We ran HSE06 at r²SCAN's lattice on a defect pair of a substitutional vanadium impurity at the Si site and a substitutional P impurity at the Si site in 4H-carborundum (4H structure, charge state +1, defect point group C1) and found that its average distance between the defect P atom and 4 neighboring C atoms is 1.812 Å.